Simulation summary

When cristobalite-type boron phosphate (space group No. 82) (temperature: 300) is calculated with Boltzmann equation in r2SCAN, the mean lattice thermal conductivity at 300 K by the Boltzmann equation in r2SCAN is 55.15 W/(m K), the lattice thermal conductivity in r2SCAN at 300 K in the worst direction is 49.6 W/(m K), the ratio of the best direction's lattice thermal conductivity to the worst's at 300 K by the Boltzmann equation in r2SCAN is 1.17, the mean width of the phonons, as a share of their frequency, at 300 K by the Boltzmann equation in r2SCAN is 0.63 % and the share of the lattice thermal conductivity that is tunnelling between modes at 300 K by the Boltzmann equation in r2SCAN is 0.34 %.

We ran DFT-r2SCAN on the (1 1 1) surface plane of orthorhombic W2Ta2B (space group No. 63) and found that its work function is 4.75 eV.

We ran r2SCAN+U on LaTi7O12 (space group P1) and found that its shear modulus is 73 GPa and its Young's modulus is 194 GPa.

We ran DFT-HSE06 on rhombohedral TiScLaBaO6 (space group No. 146) and found that its calculated least direct gap is 4.58 eV.

When trigonal Be3Ni2Ge (space group No. 164) is calculated with DFT-r2SCAN, the volume is 9.8 Å³/atom.

We ran DFT-r2SCAN on the (3 1 0) surface plane of cubic ordered Sr0.25Ca0.75O (space group No. 221) and found that its surface energy is 0.97 J/m2.

When tetragonal ordered Hg0.75Zn0.25S (space group No. 121) is calculated with r2SCAN+rVV10, the density is 6.93 g/cm³, the energy above competing phases is 37 meV/atom and the cohesive energy is 2.41 eV/atom.

We ran r2SCAN+rVV10 on AcBi2 (space group Cmcm) and found that its volume is 34.4 Å³/atom.

We ran DFT-r2SCAN on cubic SnAu3 (space group No. 221) and found that its spin polarisation of the current, negative for the minority spin is 0.00 %, its lowest plasma frequency of any direction is 7.28 eV, its highest plasma frequency of any direction is 7.28 eV, its resistivity times mean free path is 10.3 10⁻¹⁶ Ω m², its resistivity times mean free path, along the best axis is 10.3 10⁻¹⁶ Ω m² and its resistivity times mean free path, along the worst axis is 10.3 10⁻¹⁶ Ω m².

When orthorhombic ordered PbZr0.5Ti0.5O3 (space group No. 38) is calculated with DFT-r2SCAN, the net magnetic moment is 0.00 μB/atom.

When trigonal TlNaSe (space group No. 156) is calculated with DD-r2SCANH with spin-orbit coupling, the excess of the least direct gap over the band gap by DD-r2SCANH is 0.30 eV.

When trigonal MoTi4Zr (space group No. 164) is calculated with DFT-r2SCAN, the density is 5.85 g/cm³, the energy above competing phases is 108 meV/atom, the cohesive energy is 4.93 eV/atom and the states at Fermi level is 1.21 per eV per atom.